First-principles data

gas-phase electron-impact dissociative ionization e + OsOF3 → OsOF2⁺ + F + 2e by ωB97M-V//ωB97X-D3(BJ) (remark: not checked against measurements) => thermodynamic threshold (T = 0 K) 13.41 eV
InGaZnO4 quenched into the amorphous state at 3 K ps⁻¹, Zn atom (neighbours O at 1.87, 1.89, 2.13 and 2.18 Å; nearest metal Zn at 2.85 Å; 2.38 Å from the defect) at an O vacancy (charge +2; the missing O was bonded to 1 In, 2 Ga and 1 Zn; nearest metals In at 2.2 Å, Zn at 2.4 Å, Ga at 2.5 Å, Ga at 2.8 Å and In at 3.1 Å) by HSE06 on r²SCAN geometries (remark: such values missed their lab check; a learned potential made the glass; the sign means little, as η is near 1) => ⁶⁷Zn quadrupolar coupling constant C_Q -41.8 MHz, EFG tensor asymmetry 0.84
an isolated pair of neutral As and Kr atoms, lowest electronic state found, relative to the separate atoms by scalar-relativistic r²SCAN (remark: not checked against measurements) => energy relative to the separated atoms at R = 0.7 Å 601.1 eV, energy relative to the separated atoms at R = 0.8 Å 357.2 eV, energy relative to the separated atoms at R = 0.9 Å 225.7 eV, energy relative to the separated atoms at R = 1 Å 148.8 eV, energy relative to the separated atoms at R = 1.1 Å 100.3 eV, energy relative to the separated atoms at R = 1.2 Å 68.09 eV
WN [Pm-3m], V_W–F complex by r²SCAN (remark: not checked against measurements; the lowest interstitial has a host atom off its site, which may take a high barrier to reach; in the undisturbed crystal it would dissolve less, bind to vacancies much more strongly and perhaps move faster) => log₁₀ c_v for 50% F trapping at 100 °C (c_v in vacancies per host atom) -45.7, log₁₀ c_v for 50% F trapping at 400 °C (c_v in vacancies per host atom) -25.6, log₁₀ c_v for 50% F trapping at 800 °C (c_v in vacancies per host atom) -16.3
a-Ga-Zn-O (cation ratio Ga:Zn = 1:2), O atom (bonded to 4 Zn at 1.93 to 2.02 Å), non-defective cell, melt-quench realization 1 by r²SCAN (remark: such values missed their lab check; a learned potential made the glass) => C_Q(¹⁷O) -1.83 MHz, EFG tensor asymmetry 0.88
the reaction WH2* → WH* + H* on W(110) by rev-vdW-DF2 => W–H distance in the transition state, breaking bond 2.55 Å, TS imaginary mode frequency with a frozen slab (absolute value) 122 cm^-1, net Bader charge of the adsorbate at the transition state -0.70 e, ZPVE correction to the forward barrier height -0.08 eV
Mo(110)/a-Al2O3/Mo(110) stack with 6.2 extra O atoms per nm², mean line of the regular Mo atoms inside the electrode in a stack by PBEsol ΔSCF on r²SCAN geometries (remark: one small model of the interface; the stack has a lower, rebuilt form) => Mo 3d5/2 CEBE (zero at E_F, scale calibrated to one measured line) 228.13 eV
Si30C10O55H30 supercell representing OSG (SiCOH) with 1 terminal methyl per 3 Si, reaction Si-CH3 + H2O → Si-OH + CH4 of one molecule with one Si-CH3 bond, scission of one 1.83 Å bond chosen for its low-energy product, with 3 O and 1 C around the attacked silicon and 3 H and 1 Si around the leaving carbon, whose other bonds lie 109°, 112° and 113° from it by PBE0-D3(BJ) on r²SCAN+rVV10 geometries (remark: the same calculation in r2SCAN+rVV10 missed its lab check on reaction energies; the glass is a bond-switching model) => reaction energy ΔE (from the isolated molecule and bare glass, byproduct released as gas, negative if favorable) -1.30 eV
surface reaction CH2CHCH* → CHCHCH* + H* on the Si-terminated MnP-type RhSi(011) surface (axes b < a < c) by RPBE//rev-vdW-DF2 (remark: not checked against measurements) => surface reaction energy ΔE, each adsorbate in its own cell 0.24 eV
XeF2 adsorbed on Cl-terminated Ge(100)-(2×1) with one Cl per dimer atom, coverage 0.78 per nm², reacted: split into Xe (unbound) and 2 × F (on Ge), 2 Xe-F bonds opened by HSE06-D3//r²SCAN+rVV10 (remark: not checked against measurements; other products may be lower) => reactive chemisorption energy, gas-phase reference (negative = exothermic) -5.08 eV
Mo(110), with half a layer of O in threefold hollows (2×1), N atom (in C3H3N2; bonded to H and 2 C) of reacted imidazole (split into C3H3N2 (on Mo) and H (on Mo)), coverage 0.89 per nm² by r²SCAN ΔSCF on r²SCAN+rVV10 geometries (remark: its lab check passed, but had no case like this; other products may be lower) => nitrogen 1s electron binding energy below the Fermi level after calibration against a single experimental peak 400.15 eV
reaction Ta(N(CH3)2)2* → Ta(CH3NCH2)(N(CH3)2)* + H* on N-terminated ε-TaN(10-11) by harmonic transition-state theory on r²SCAN+rVV10//rev-vdW-DF2 (remark: the same calculation in rev-vdW-DF2 missed its lab check on barriers; the barrier may be too low, as DFT didn't follow the whole path) => log10 of the forward rate coefficient in s⁻¹ at 200 °C 7.8, log10 of the forward rate coefficient in s⁻¹ at 300 °C 8.5, log10 of the forward rate coefficient in s⁻¹ at 400 °C 9.1, log₁₀(k_−1/s⁻¹), reverse step, per site with θ = 1 for each reacting adsorbate, T = 300 °C -0.1
gaseous GaH3(thf), name: trihydrido(tetrahydrofuran)gallium by PBE0-D3(BJ)//ωB97X-D3(BJ) (remark: not checked against measurements) => IE_v 9.64 eV, adiabatic ionization energy 8.50 eV
amorphous TiO2 film surface with an areal OH density of 4.1/nm², reaction O-[C3H9Si]* + Ti(NMe2)4 → O-Ti(NMe2)3* + [C3H9Si]NMe2 (Ti(NMe2)4 = tetrakis(dimethylamido)titanium) at a full inhibitor layer of (dimethylamino)trimethylsilane (bound by SiMe3(NMe2) + H* → SiC3H9* + C2H7N; 3.4 per nm²), 1.46 nm² of surface per supercell by rev-vdW-DF2//r²SCAN+rVV10 (remark: not checked against measurements; one patch of a glass that a learned potential made) => reaction energy to the adsorbed products, relative to the separated reactants 0.66 eV
polar orthorhombic (Pca21) ZrO2 with Al on 6.25% of the cation sites and compensating vacancies on 1.56% of the O sites, (001) film at 0% biaxial strain, one quasi-random Zr30Al2O63 cell, lowest unconstrained path found for polarization reversal in 32 formula units by DFT-LDA (remark: not checked against measurements) => activation barrier for ferroelectric switching 22.3 meV per formula unit
gaseous ZrFCl3, name: trichlorofluorozirconium by ωB97X-D3(BJ) => R_Zr–F 1.880 Å, r(Zr-Cl) (center to ligand) 2.320 Å, chlorine–zirconium–chlorine angle 110 degrees, chlorine–zirconium–fluorine angle 109 degrees